Simulation summary

TiV2Ge (space group P42/mmc) by r2SCAN meta-GGA → K0 128 GPa
Al3MnY2 (space group R-3m, rhombohedral) by r2SCAN meta-GGA → K0 79 GPa
FeKSe2 (space group C2/c, monoclinic) by r2SCAN meta-GGA → K0 26 GPa
Ca2SnS4 (space group P-4) by r2SCAN+rVV10 → K0 38 GPa
Ba3SeO6 (space group R-3, rhombohedral) by r2SCAN meta-GGA → K0 106 GPa
Cu5FeSc6O13 (space group P-6m2) by r2SCAN+U → K0 157 GPa
V2Ni3Si (space group P63/mmc) by r2SCAN meta-GGA → K0 216 GPa
MoCs2OCl5 (space group Cmcm, orthorhombic) by r2SCAN+U+rVV10 → K0 19 GPa